First-principles data

| crystal | system | method | remark | isotropic Sn-119 hyperfine coupling constant of the atom with the largest spin density, charge state +3 [MHz] |
|---|---|---|---|---|
| O vacancy with added 2 H near the interface of amorphous Al2O3 on SnO(001) | d_int = 2.7 Å (in SnO, from interface #1) | HSE06+D3(BJ) | one site in one model; the passivant doesn't stay bonded at the defect; this method missed its lab check | 177.6 |